First-principles data

r2SCAN meta-GGA run on BaRh2GaAs (space group I4mm) finished: average Ba Bader charge = 1.31 e, average Rh Bader charge = -0.49 e, average Ga Bader charge = 0.07 e, average As Bader charge = -0.40 e
r2SCAN meta-GGA run on Ir3Si2 (space group P-3m1) finished: average Ir Bader charge = -1.10 e, average Si Bader charge = 1.66 e
r2SCAN+U+rVV10 run on Cs5V2Cl12 (space group P-1) finished: average Cs Bader charge = 0.88 e, average V Bader charge = 1.86 e, average Cl Bader charge = -0.67 e
r2SCAN meta-GGA run on double perovskite Ca2LaRuO6 finished: average Ca Bader charge = 1.59 e, average La Bader charge = 2.10 e, average Ru Bader charge = 2.15 e, average O Bader charge = -1.24 e
r2SCAN meta-GGA run on BaSrCu10 (space group Pmmm) finished: average Ba Bader charge = 1.16 e, average Sr Bader charge = 1.34 e, average Cu Bader charge = -0.25 e
r2SCAN meta-GGA run on LiCuO2 (space group C2/m) finished: average Li Bader charge = 0.91 e, average Cu Bader charge = 1.27 e, average O Bader charge = -1.09 e
r2SCAN+rVV10 run on La4GePS2 (space group P2/m) finished: average La Bader charge = 1.64 e, average Ge Bader charge = -1.83 e, average P Bader charge = -1.80 e, average S Bader charge = -1.46 e
r2SCAN+rVV10 run on Fr2Ga2As2O (space group C2/m) finished: average Fr Bader charge = 0.76 e, average Ga Bader charge = 0.98 e, average As Bader charge = -1.06 e, average O Bader charge = -1.36 e
r2SCAN meta-GGA run on Na3Cd2PdO6 (space group C2/m) finished: average Na Bader charge = 0.87 e, average Cd Bader charge = 1.26 e, average Pd Bader charge = 1.51 e, average O Bader charge = -1.10 e
r2SCAN meta-GGA run on YZr2Sn (space group Cmcm) finished: average Y Bader charge = 1.59 e, average Zr Bader charge = 0.27 e, average Sn Bader charge = -2.12 e
r2SCAN meta-GGA run on Sr2As2S5 (space group Pca2_1) finished: average Sr Bader charge = 1.59 e, average As Bader charge = 0.82 e, average S Bader charge = -0.96 e
r2SCAN+rVV10 run on C32H36N2 (space group P-1) finished: average C Bader charge = 0.05 e, average H Bader charge = 0.02 e, average N Bader charge = -1.17 e
r2SCAN meta-GGA run on VRuRh4 (space group Cmmm) finished: average V Bader charge = 1.28 e, average Ru Bader charge = -0.13 e, average Rh Bader charge = -0.29 e
r2SCAN+U run on LiRaFeF6 (space group P312) finished: average Li Bader charge = 0.92 e, average Ra Bader charge = 1.81 e, average Fe Bader charge = 2.13 e, average F Bader charge = -0.81 e
r2SCAN meta-GGA run on V2Fe3Rh3 (space group Pmmm) finished: average V Bader charge = 1.09 e, average Fe Bader charge = 0.18 e, average Rh Bader charge = -0.91 e
r2SCAN meta-GGA run on Rb2Cd2O3 (space group P21/c) finished: average Rb Bader charge = 0.81 e, average Cd Bader charge = 1.13 e, average O Bader charge = -1.29 e
r2SCAN+rVV10 run on Sr5PdP (space group P2_1/m) finished: average Sr Bader charge = 0.90 e, average Pd Bader charge = -2.37 e, average P Bader charge = -2.16 e
r2SCAN meta-GGA run on La2Au3Al4Si (space group P-4m2) finished: average La Bader charge = 1.55 e, average Au Bader charge = -2.68 e, average Al Bader charge = 1.60 e, average Si Bader charge = -1.45 e
r2SCAN meta-GGA run on Cs3U2O6(PO4) (space group C2/c) finished: average Cs Bader charge = 0.90 e, average U Bader charge = 3.02 e, average P Bader charge = 3.87 e, average O Bader charge = -1.26 e
r2SCAN meta-GGA run on Ca2ErRuO6 (space group P2_1/c) finished: average Ca Bader charge = 1.60 e, average Er Bader charge = 2.15 e, average Ru Bader charge = 2.16 e, average O Bader charge = -1.25 e
r2SCAN meta-GGA run on Na3YbTa4O12 (space group Pm) finished: average Na Bader charge = 0.89 e, average Yb Bader charge = 1.76 e, average Ta Bader charge = 2.91 e, average O Bader charge = -1.34 e
r2SCAN+U run on Li2MnAlO4 (space group P2_1/c) finished: average Li Bader charge = 0.90 e, average Mn Bader charge = 1.77 e, average Al Bader charge = 2.57 e, average O Bader charge = -1.53 e
r2SCAN meta-GGA run on Sc3P (space group Pnma) finished: average Sc Bader charge = 0.78 e, average P Bader charge = -2.34 e
r2SCAN meta-GGA run on Y5BSe4 (space group I4/m) finished: average Y Bader charge = 1.73 e, average B Bader charge = -2.47 e, average Se Bader charge = -1.54 e
r2SCAN meta-GGA run on La2ScMg6 (space group P6/mmm) finished: average La Bader charge = 0.39 e, average Sc Bader charge = 0.45 e
r2SCAN meta-GGA run on FeNiAs4 (space group P2/m) finished: average Fe Bader charge = 0.33 e, average Ni Bader charge = 0.12 e, average As Bader charge = -0.11 e
r2SCAN meta-GGA run on ZrCr3Ge2 (space group P6_3/mmc) finished: average Zr Bader charge = 1.52 e, average Cr Bader charge = 0.33 e, average Ge Bader charge = -1.26 e
r2SCAN meta-GGA run on Fe3GaAs (space group P-6m2) finished: average Fe Bader charge = 0.22 e, average Ga Bader charge = 0.03 e, average As Bader charge = -0.70 e
r2SCAN+rVV10 run on Rb3I2Br (space group P-3m1) finished: average Rb Bader charge = 0.83 e, average I Bader charge = -0.82 e, average Br Bader charge = -0.85 e
r2SCAN meta-GGA run on In2GaSn2 (space group C2/m) finished: average In Bader charge = 0.12 e, average Ga Bader charge = -0.12 e, average Sn Bader charge = -0.06 e
r2SCAN meta-GGA run on LaCo6As4 (space group P-6m2) finished: average La Bader charge = 1.47 e, average Co Bader charge = 0.16 e, average As Bader charge = -0.60 e
r2SCAN+rVV10 run on Tl2TeSe3 (space group C2/c) finished: average Tl Bader charge = 0.54 e, average Te Bader charge = 0.82 e, average Se Bader charge = -0.63 e